DFT results

strontium hexaferrite (Fe12SrO19), neutral O vacancy (VO) (site 5 of 5), 64-atom supercell by BEEF-vdW => electronic DOS in a window of about ±0.4 eV centered on the Fermi energy 0.806 states/eV per atom, DOS spin polarization near E_F -65.25 %, net μ_spin per cell 61.17 Bohr magnetons, largest atomic spin magnetic moment 3.701 Bohr magnetons
In-Sn compound In3Sn (P4/mmm), Pb at the Sn position (PbSn), site fraction 1/8 by PBEsol (remark: doubtful) => lattice parameter c 4.553 angstrom
kaolinite H4Al2Si2O9, free-standing 2D crystal, 2L by HSE06+D3 => cleavage energy E_cl 0.83 J/m2
ScNa2SbSe3S (Pm) by HSE06 (remark: doubtful: it includes the strain energy of another functional's geometry) => ΔH_mix relative to Na2ScSbSe4 (P2/m) and Na2ScSbS4 (P2/m) 3.176 meV per atom